Calculated properties

[HSE06 (relaxed in HSE06)] H interstitial in amorphous In-Ga-Zn-O (In:Ga:Zn = 3:1:1) (remark: a learned potential made the glass; probably too shallow; leaves out levels buried in the valence band): standard deviation across sites of the occupied Kohn–Sham hydrogen level, in the -1 charge state = 0.18 eV
[DD-PBE0] H interstitial in amorphous In-Ga-Zn-O (In:Ga:Zn = 2:3:1) (remark: a learned potential made the glass; leaves out levels buried in the valence band): standard deviation across sites of the occupied Kohn–Sham hydrogen level, in the -1 charge state = 0.23 eV